Calculated properties

[r²SCAN] Cu at the Σ5 (001) twist grain boundary in fcc Ir, 1.35 solute atoms per nm² (remark: this method missed its lab check): minimum segregation energy over all sites, relative to the most stable bulk Ir site (negative if bound) = -0.27 eV